DFT results

At the DFT (PBEsol) level, the (010) facet of ordered GaP0.6As0.4 in Cm (5.9-Å-thick slab) shows a CBM depth below vacuum of 5.00 eV.
At the DFT-LDA level, the (100) facet of ZnHgCdS3 in P2_1 (6.0-Å-thick slab) shows a CBM depth below vacuum of 4.26 eV.
At the HSE06+D3(BJ) level, a sheet of LaI3 in Cmcm (2 layers) shows a CBM depth below vacuum of 3.71 eV.
At the MVS level, a (001) surface slab of PbF3 (roughly 9 Å in thickness, outermost F sites occupied by Br) shows a CBM depth below vacuum of 5.11 eV.
At the HSE06 hybrid DFT level, the (11-20) facet of KAsSeO6 in P312 (4.8-Å-thick slab) shows a CBM depth below vacuum of 3.10 eV.
At the r2SCAN meta-GGA level, the (010) surface of La4Bi2AsN2 in C2/m (8.3 Å film) shows a CBM depth below vacuum of 2.73 eV.
According to DFT-LDA, the (110) surface of CsRbTe3 in Cmc21 (20.5 Å film) has a CBM depth below vacuum of 3.44 eV.
According to r2SCAN meta-GGA, the (100) surface of AgCd2AlSe4 in I-42m (15.0 Å film) has a CBM depth below vacuum of 4.95 eV.
According to HISS, the (100) facet of tetragonal KBH4 (4.6-Å-thick slab) has a CBM depth below vacuum of 0.94 eV.
According to HISS, the (11-20) facet of ReZnF6 in R-3 (5.2-Å-thick slab) has a CBM depth below vacuum of 3.58 eV.
According to DFT (PBEsol), the (11-20) surface of In3GaPSb3 in R3m (8.8 Å film) has a CBM depth below vacuum of 3.89 eV.
According to HSE06+D3, a nanosheet of PtSnSSe3 in Cm (1 monolayer) (remark: doubtful) has a CBM depth below vacuum of 4.56 eV.
According to r2SCAN meta-GGA, a nanosheet of CuNiC4N4 has a CBM depth below vacuum of 5.04 eV.
According to DFT (PBEsol), the (11-20) facet of HfZnN2 in P3m1 (9.7-Å-thick slab) has a CBM depth below vacuum of 2.24 eV.
According to r²SCAN+D3(BJ), a nanosheet of PH4Br in P4/nmm (2 ML) has a CBM depth below vacuum of 3.35 eV.
At the HISS level, a nanosheet of In2S3 in Pbam (1 monolayer) shows a CBM depth below vacuum of 4.10 eV.
At the HSE06 hybrid DFT level, the (001) facet of AuCsTe in Pmma (21.8-Å-thick slab) shows a CBM depth below vacuum of 1.98 eV.
According to r2SCAN meta-GGA, the (010) surface of YScTe3 in P21/m (8.4 Å film) has a CBM depth below vacuum of 4.66 eV.
At the r2SCAN meta-GGA level, a neutral molybdenum monovacancy in a sheet of CoTeMoO6 (cell size N_atoms = 36) (remark: not the ground state; doubtful) shows a CBM depth below vacuum of 4.88 eV.
At the HISS level, the (11-20) facet of Cd3STe2 in P3m1 (8.9-Å-thick slab) shows a CBM depth below vacuum of 3.72 eV.
At the DFT (PBEsol) level, a nanosheet of ordered GeSe0.125S0.375Te0.5 (remark: doubtful) shows a CBM depth below vacuum of 3.62 eV.
At the DFT-LDA level, the (11-20) facet of ordered Cd0.25Hg0.75Se0.5Te0.5 in R3m (11.2-Å-thick slab) shows a CBM depth below vacuum of 4.74 eV.
According to HSE06 hybrid DFT, the (010) facet of ordered Cd0.75Zn0.25S0.5Se0.5 in Amm2 (15.8-Å-thick slab) has a CBM depth below vacuum of 3.65 eV.
At the r²SCAN+rVV10 level, a nitrogen-on-sulfur substitution (site 2 of 3) in a sheet of Pt2HfS3Se3 (substitution level 1/9) (remark: doubtful) shows a CBM depth below vacuum of 5.40 eV.
According to r2SCAN meta-GGA, the (010) facet of Al2GaAs2Sb in Imm2 (18.5-Å-thick slab) has a CBM depth below vacuum of 4.01 eV.
According to HISS, a neutral Br vacancy in a sheet of PtSe2Br2 (20-atom cell) (remark: doubtful) has a CBM depth below vacuum of 5.82 eV.
At the MVS level, the (11-20) facet of TlLaSeTe in R3m (4.5-Å-thick slab) shows a CBM depth below vacuum of 2.61 eV.
According to TASK, the (010) facet of ordered Mg0.5Cd0.5S in Cm (4.1-Å-thick slab) has a CBM depth below vacuum of 2.26 eV.
At the r2SCAN meta-GGA level, the (11-20) facet of AlCdSbS in R3m (10.6-Å-thick slab) shows a CBM depth below vacuum of 3.85 eV.
At the HSE06 hybrid DFT level, the (110) facet of ZrMgN2 in I4_1/amd (7.9-Å-thick slab) shows a CBM depth below vacuum of 2.48 eV.
According to N12-SX, a (110) surface slab of LiCl (thickness t ≈ 12 Å) has a CBM depth below vacuum of 1.66 eV.
According to r²SCAN+rVV10, the (001) facet of Sn2Pb3SeTe4 in I4/mmm (15.8-Å-thick slab) has a CBM depth below vacuum of 3.55 eV.